Calculated properties

r2SCAN on r2SCAN+rVV10 geometries gives the reaction Si-Si + H2O → Si-OH + H-Si of one molecule with one Si-Si bond in silicon-rich hydrogenated amorphous silicon nitride (SiN:H) with 13% H (modelled as Si52N56H16) (at one 2.58 Å bond picked as typical, with the attacked Si bonded to 3 N and 1 Si, and the leaving Si to 3 N and 1 Si at angles of 100°, 117° and 123° to the bond) (remark: barely checked against measurements; the glass is a bond-switching model; other bonds change too; probably about 0.2 eV too low, to judge by coupled cluster on molecules; the highest of 2 saddles) a transition-state energy relative to the gas-phase molecule and pristine glass of 1.87 eV and a reaction barrier measured from the molecule's most stable state beside the bond of 1.42 eV. optB88-vdW//r2SCAN+rVV10 predicts that the reaction Hf(NEtMe)4 → C12H31HfN4* + H* (by C-H scission; Hf(NEtMe)4 = tetrakis(ethylmethylamido)hafnium) at a full inhibitor layer of trimethoxy(propyl)silane (bound by Si(nPr)(OMe)3 → SiC5H13O2* + CH2O* + ½ H2; 2.0 per nm²) on bare tungsten(110) (slab cell with a surface area of 1.48 nm²) (remark: not checked against measurements; an unconfirmed saddle; the inhibitors move aside, over an unknown barrier) has a transition-state energy relative to the separated reactants of 0.28 eV, an activation barrier from the adsorbed state of 1.54 eV and a change in transition-state energy due to the inhibitor (inhibited − uninhibited, most favorable site on each) of 3.00 eV. r2SCAN+rVV10 predicts that the reaction [S]* + HfCl4 → Cl* + [S]HfCl3* at a full inhibitor layer of benzenethiol (bound by PhSH → C6H5* + S* + ½ H2; 1.9 per nm²) on bare Ru(0001) (1.57 nm² cell) (remark: not checked against measurements; an unconfirmed saddle) has a transition-state energy relative to the separated reactants of -0.23 eV and an activation barrier from the adsorbed state of 0.55 eV. ωB97M-V//r2SCAN+rVV10 gives the reaction [C2F3O2]* + Mo(CO)6 → [C2F3O2]Mo(CO)5* + CO at a full inhibitor layer of CF3COOH (bound by CF3COOH + OH* → C2O2F3* + H2O; 3.4 per nm²) on amorphous SiO₂ with 4.1 OH/nm² (slab cell with a surface area of 1.45 nm²) (remark: not checked against measurements; an unconfirmed saddle; one patch of a glass that a learned potential made; the slab has a lower form) a transition-state energy relative to the separated reactants of 0.75 eV and an activation barrier from the adsorbed state of 1.38 eV. HSE06-D3(BJ)//r2SCAN+rVV10 gives the reaction O-H* + Hf(OtBu)4 → O-Hf(OtBu)3* + tBuOH (Hf(OtBu)4 = tetrakis(tert-butoxo)hafnium) at a full inhibitor layer of bis(dimethylamino)dimethylsilane (bound by SiMe2(NMe2)2 + H* → SiC4H12N* + C2H7N; 1.7 per nm²), less one molecule per cell, on amorphous HfO₂ with 6.7 OH/nm² (slab cell with a surface area of 1.19 nm²) (remark: not checked against measurements; one patch of a glass that a learned potential made) a transition-state energy relative to the separated reactants of -1.14 eV, a change in transition-state energy due to the inhibitor (inhibited − uninhibited, most favorable site on each) of 1.00 eV, a final-state energy with products adsorbed, relative to reactants at infinite separation of -1.50 eV and an overall energy change of reaction from isolated reactants to isolated products of -1.20 eV. optB88-vdW//r2SCAN+rVV10 gives the reaction O-H* + Mo(NMe2)4 → O-Mo(NMe2)3* + HNMe2 (Mo(NMe2)4 = tetrakis(dimethylamido)molybdenum) on amorphous Al₂O₃ with 7.2 OH/nm² (slab cell with a surface area of 1.11 nm²) (remark: r2SCAN+rVV10 missed its lab check on barriers; a lower path may exist; a structure isn't fully relaxed; one patch of a glass that a learned potential made; the slab has a lower form) a transition-state energy relative to the separated reactants of -1.23 eV. HSE06-D3(BJ)//r2SCAN+rVV10 gives the reaction [C2H3O2]* + Ru(tmm)(CO)3 → [C2H3O2]Ru(tmm)(CO)2* + CO (Ru(tmm)(CO)3 = tricarbonyl(trimethylenemethane)ruthenium) at a full inhibitor layer of acetic acid (bound by AcOH + NH2* → C2H3O2* + NH3; 4.3 per nm²) on amorphous Si₃N₄ surface with 4.3 NH₂ nm⁻² and 4.3 NH nm⁻² (slab cell with a surface area of 1.16 nm²) (remark: not checked against measurements; an unconfirmed saddle; its edge-sharing tetrahedra may be unusually reactive; one patch of a glass that a learned potential made; the slab has a lower form) a transition-state energy relative to the separated reactants of 1.34 eV and an activation barrier from the adsorbed state of 2.02 eV. PBE0-D3(BJ) on r2SCAN+rVV10 geometries predicts that the reaction Si-C + H2O → Si-OH + H-C of one molecule with one Si-C bond in a-SiCN:H (21 at.% H, Si₄₆N₃₂C₂₆H₂₈) (a single 1.91 Å bond, picked for its low product energy, between the attacked Si (bound to 2 N, 2 C) and the leaving C (bound to 1 H, 3 Si, angles to the bond 84°, 114°, 122°)) (remark: barely checked against measurements; the glass is a bond-switching model; this glass's gap and easiest reactions may be those of defects; probably about 0.2 eV too low, to judge by coupled cluster on molecules) has a transition-state energy relative to the gas-phase molecule and pristine glass of 0.99 eV and a reaction barrier measured from the molecule's most stable state beside the bond of 1.63 eV. r2SCAN+rVV10 predicts that the reaction [C2H5O]* + Mo(PhEt)2 → [C2H5O]Mo(PhEt)* + PhEt (Mo(PhEt)2 = bis(ethylbenzene)molybdenum) at a full inhibitor layer of ethanol (bound by EtOH → C2H5O* + ½ H2; 5.9 per nm²), less one molecule per cell, on bare molybdenum(110) (slab cell with a surface area of 1.54 nm²) (remark: not checked against measurements; from a constrained structure, not a true saddle; the reference layer relaxed to a lower form) has a transition-state energy relative to the separated reactants of 2.09 eV and an activation barrier from the adsorbed state of 2.89 eV. r2SCAN on r2SCAN+rVV10 geometries gives the reaction Si-O + HCl → Si-Cl + H-O of one molecule with one Si-O bond in fluorinated silica glass (SiOF) at 7 at.% F (simulated as Si₃₆F₈O₆₈) (minimum encountered when sampling such bonds) (remark: barely checked against measurements; the glass is a bond-switching model; probably about 0.2 eV too low, to judge by coupled cluster on molecules) a transition-state energy relative to the gas-phase molecule and pristine glass of 1.11 eV. r2SCAN+rVV10 predicts that the reaction [C6H6N]* + MoO2Br2 → Br* + [C6H6N]MoO2Br at a full inhibitor layer of aniline (bound by aniline → C6H6N* + ½ H2; 4.5 per nm²) on bare TiN(100) surface (slab cell with a surface area of 1.78 nm²) (remark: not checked against measurements; from a constrained structure, not a true saddle; the top may be a constrained point on the way into the layer) has a transition-state energy relative to the separated reactants of 1.52 eV. rev-vdW-DF2 on r2SCAN+rVV10 geometries predicts that the reaction Si-Si + HF → Si-F + H-Si of one molecule with one Si-Si bond in a-Si:H supercell of composition H₁₂Si₁₀₈ (hydrogen atomic fraction 10%) (at one 2.43 Å bond picked for a low product, with the attacked Si bonded to 4 Si, and the leaving Si to 4 Si at angles of 62°, 91° and 119° to the bond) (remark: barely checked against measurements; a learned potential made the glass; other bonds change too; some cells of the glass have a lower form; probably about 0.2 eV too low, to judge by coupled cluster on molecules; the highest of 2 saddles) has a transition-state energy relative to the gas-phase molecule and pristine glass of 0.19 eV. r2SCAN+rVV10 gives the reaction Ru(EtCp)2 → Ru(EtCp)* + EtCp* (Ru(EtCp)2 = bis(ethylcyclopentadienyl)ruthenium) at a full inhibitor layer of acetic acid (bound by AcOH → C2H3O2* + ½ H2; 6.8 per nm²), less one molecule per cell, on bare Co(0001) (1.47 nm² cell) (remark: not checked against measurements; from a constrained structure, not a true saddle; the inhibitors move aside, over an unknown barrier) a transition-state energy relative to the separated reactants of 4.01 eV, an activation barrier from the adsorbed state of 4.39 eV and a change in transition-state energy due to the inhibitor (inhibited − uninhibited, most favorable site on each) of 4.62 eV. optB88-vdW//r2SCAN+rVV10 gives the reaction [C6H6N]* + Hf(OiPr)4 → OiPr* + [C6H6N]Hf(OiPr)3 (Hf(OiPr)4 = tetraisopropoxohafnium) at a full inhibitor layer of aniline (bound by aniline → C6H6N* + ½ H2; 5.4 per nm²), less one molecule per cell, on bare copper(111) (slab cell with a surface area of 1.48 nm²) (remark: not checked against measurements; a surface atom is drawn up, over an unknown barrier; an inhibitor lifts off the surface, over an unknown barrier; from a constrained structure, not a true saddle) a transition-state energy relative to the separated reactants of 1.49 eV and an activation barrier from the adsorbed state of 2.69 eV. rev-vdW-DF2//r2SCAN+rVV10 gives the reaction Si-H* + MoO2Cl2 → Si-Cl* + MoHO2Cl on Si(100)-(2×1):H with one H per dimer atom (slab cell with a surface area of 1.18 nm²) (remark: r2SCAN+rVV10 missed its lab check on barriers) a transition-state energy relative to the separated reactants of 0.55 eV. r2SCAN+rVV10 predicts that the reaction Ru(EtCp)2 → C14H17Ru* + H* (by C-H scission, and then H2O leaves to the gas; Ru(EtCp)2 = bis(ethylcyclopentadienyl)ruthenium) at a full inhibitor layer of bis(dimethylamino)dimethylsilane (bound by SiMe2(NMe2)2 + H* → SiC4H12N* + C2H7N; 1.4 per nm²) on Cu₂O(100) surface bearing 5.6 bridging OH groups per nm², representing the native oxide of copper (slab cell with a surface area of 1.43 nm²) (remark: not checked against measurements) has a transition-state energy relative to the separated reactants of 0.71 eV, an activation barrier from the adsorbed state of 1.58 eV, a change in transition-state energy due to the inhibitor (inhibited − uninhibited, most favorable site on each) of 0.20 eV, a final-state energy with products adsorbed, relative to reactants at infinite separation of 0.39 eV and an overall energy change of reaction from isolated reactants to isolated products of 1.11 eV.